Calculated properties

Mg₃Pb₄S₇ (magnesium lead sulfide) [R-3m, rhombohedral], uniaxial [0001] strain of +1.5% by HSE06 => computed Eg^dir 1.482 eV
MgMoRu₂ intermetallic [P4/mmm, tetragonal] by WC => density of electronic states g(E) within roughly 0.2 eV on either side of the Fermi level 0.519 states/eV per atom, Fermi-surface average of vF 3.779 10⁵ m/s
Ti₂Nb₃ intermetallic [R-3m, rhombohedral] by PBEsol => V/N 17 Å³ per atom
LaScGe₂ (lanthanum scandium germanide) [Amm2, orthorhombic] by HSE06 (remark: doubtful: it includes the strain energy of another functional's geometry) => E_f -0.8 eV atom⁻¹
TiFe₂Co₂Au intermetallic [Imm2, orthorhombic] by rev-vdW-DF2 (remark: doubtful) => magnetization M 1.1 μB per atom
VFe4AlSi2 [R-3m], -2.25% biaxial strain in the (10-10) plane, other dimensions held by r2SCAN+rVV10 => computed electronic band gap 0.6 eV
Ca₂AlBiO₆ (calcium aluminum bismuth oxide) [I4/m, tetragonal] by PBEsol (remark: without LO-TO splitting) => highest-frequency Γ mode without LO–TO splitting 723 1/cm
Hf₂P₂Se [P-3m1, trigonal] by AM05 => V/N 20 Å³ per atom
HfIr intermetallic [Pmma, orthorhombic] by AM05 => density of electronic states g(E) within roughly 0.2 eV on either side of the Fermi level 0.613 states/eV per atom, Fermi-surface average of vF 5.830 10⁵ m/s
CuHg2AlSe4 [I-4] by LDA => elastic modulus C44 30.53 GPa, polycrystalline Poisson's ratio ν (Hill average) 0.351, longitudinal acoustic velocity (polycrystalline average) 3.701 km s⁻¹, transverse sound velocity vt of the polycrystalline aggregate 1.771 km s⁻¹, Debye temperature from elastic constants 205.0 K
In₃AuSb₄ (indium gold antimonide) [I-42m, tetragonal] by HSE06 => V/N 34 Å³ per atom
GaNbO₄ (gallium niobium oxide) [F-43m, cubic] by HSE06 => computed electronic band gap 6.6 eV